DFT results

r²SCAN+rVV10 run on Fr4AuCl3 (Cmmm), neutral Au interstitial, 32-atom cell finished: net spin moment of the cell = 1 μB, largest spin moment on one atom = 0.137 μB
r2SCAN meta-GGA run on ZrPd₅As (P4/mmm, tetragonal), neutral missing Zr atom, 28-atom cell finished: mean outward shift of the defect site's first shell of neighbours = -0.015 Å, largest shift of a host atom = 0.015 Å
AM05 run on CaRuCoSi₂ (I-4m2, tetragonal), neutral missing Ca atom, 25-atom cell, from the pure elements (remark: doubtful: it includes the strain energy of another functional's geometry) finished: defect formation energy = 3.84 eV
DFT (PBEsol) run on HfTiAuN(001) slab (Cmcm, orthorhombic), 4.3 Å film finished: surface energy = 1.83 J/m²
r²SCAN+SOC run on Zr₂AgIn (P4/mmm, tetragonal), Cu on the Ag site, 1 in 8 (remark: doubtful: it includes the strain energy of another functional's geometry) finished: substitution energy = 0.06 eV
HSE06 hybrid DFT run on CaPtAuAl₂(100) slab (P4/nmm, tetragonal), 8.6 Å film (remark: doubtful) finished: density of states within about 0.2 eV of the Fermi level = 0.468 states/eV per atom
r2SCAN meta-GGA run on TiIrRhIn (I-4m2, tetragonal), Nb on the Ti site, 1 in 8 finished: density of states within about 0.4 eV of the Fermi level = 0.350 states/eV per atom
MGGAC run on 4Hc-TaSe2 (P63mc), Si substituting for Se (site 2 of 4), 3.12% Si (remark: doubtful: the cells may differ in a second way, such as a distortion that only some of them made, so their differences needn't come from the stated change) finished: density of states within about 0.4 eV of the Fermi level = 0.551 states/eV per atom
r2SCAN meta-GGA run on MgYPt₄Al₂(11-20) slab (R-3m, rhombohedral), 6.4 Å film finished: surface energy = 1.45 J/m²
vdW-DF2 run on MgCu₉In₂ (C2/m, monoclinic) finished: density of states within about 0.4 eV of the Fermi level = 0.355 states/eV per atom
HSE12 run on CoCr₂Te₄(110) slab (C2/m, monoclinic), 11.2 Å film finished: calculated band gap = 0.00 eV
evGW0@PBEsol run on TaNbO₅ (P2/m, monoclinic), S on the O site (site 4 of 6), 1 in 20 finished: calculated widest gap near the Fermi level = 3.092 eV, calculated gap between filled and empty levels = 3.092 eV
DFT (PBEsol) run on β-CoAl, Ni on the Al site, 1 in 16 finished: density of states within about 0.4 eV of the Fermi level = 0.539 states/eV per atom
PBEsol+D3(BJ) run on AgZn₂AlSe₄ (I-42m, tetragonal) finished: hole mass (harmonic mean over directions) = 0.268 m_e
rVV10 run on Zr2Sn3S10 (P-3m1), neutral Sn vacancy (site 2 of 2), 45-atom cell, from the pure elements finished: defect formation energy = 2.86 eV
r2SCAN meta-GGA run on Ti₃Ga₂O (P4₁32, cubic), Al on the Ga site, 1 in 8 finished: density of states within about 0.4 eV of the Fermi level = 0.426 states/eV per atom
optPBE-vdW run on As2Te3, sheet finished: electron affinity = 4.44 eV
DFT (PBEsol) run on Ba2Au3Cu (Fmmm), neutral H interstitial, 36-atom cell finished: density of states within about 0.4 eV of the Fermi level = 0.380 states/eV per atom
DFT (PBEsol) run on LiYPo2 (R-3m), (11-20) surface, 13.1 Å film finished: electron affinity = 3.70 eV
DFT (PBEsol) run on Ga₄Al₄P₇As (P1, triclinic), neutral H at an interstitial site, 32-atom cell (remark: doubtful) finished: net spin moment of the cell = 0.170 μB, largest spin moment on one atom = 0.007 μB
DFT (PBEsol) run on SrAgVTe₃ (P2₁/m, monoclinic) finished: density of states within about 0.4 eV of the Fermi level = 0.510 states/eV per atom, spin polarisation near the Fermi level = 86.54 %, largest spin moment on one atom = 2.131 μB
HISS run on Cs₅F₄Cl(100) slab (C2/m, monoclinic), 12.5 Å film finished: electron affinity = 0.49 eV
MACE-MPA-0 (machine-learned potential) run on ZrCu₉In₂ (R-3m, rhombohedral), neutral In-on-Cu antisite defect (site 3 of 3), 36-atom cell, from the pure elements finished: defect formation energy = 0.55 eV
r2SCAN meta-GGA run on Al7N4P3 (Cm), Se substituting for P (site 3 of 3), 1 in 6 finished: lattice constant a = 14.70 Å, lattice constant b = 3.399 Å, lattice constant c = 8.403 Å, mean distance from the doped site to its 4 nearest neighbours = 2.430 Å, change in volume per atom = 0.843 %
PET-OMat-S (machine-learned potential) run on Sc6Sn2Si (P31m), Y substituting for Sc (12-fold site), 1 in 18 finished: substitution energy = 0.31 eV
MS0 run on CoAl₁₁ (P-3m1, trigonal), neutral Al-on-Co antisite defect, 48-atom cell, Co-rich (remark: doubtful: it includes the strain energy of another functional's geometry) finished: defect formation energy = 0.79 eV
HSE06 hybrid DFT run on BeZnS₂(100) slab (Pna2₁, orthorhombic), 6.2 Å film finished: calculated band gap = 4.31 eV
r²SCAN+D3(BJ) run on Zr₂VTe₆ (C2/m, monoclinic), ultrathin sheet, 1 layer finished: density of states within about 0.2 eV of the Fermi level = 0.345 states/eV per atom, spin polarisation near the Fermi level = 53.90 %, largest spin moment on one atom = 1.920 μB
HSEsol run on Ba₃Ga₄Si₂ (C2/m, monoclinic), neutral native Si interstitial, 27-atom cell finished: density of states within about 0.4 eV of the Fermi level = 0.328 states/eV per atom
r2SCAN meta-GGA run on SrAuP(11-20) slab (P-6m2, hexagonal), 6.4 Å film finished: electron affinity = 3.69 eV
PET-OMat-S (machine-learned potential) run on Fe₄NiAl₃ (Cmmm, orthorhombic) finished: energy of formation = -0.20 eV per atom
r2SCAN meta-GGA run on CaLa2Ir, (11-20) film, about 8 Å thick (on the ordered crystal's own axes), with Sr for the outermost Ca finished: density of states within about 0.2 eV of the Fermi level = 1.160 states/eV per atom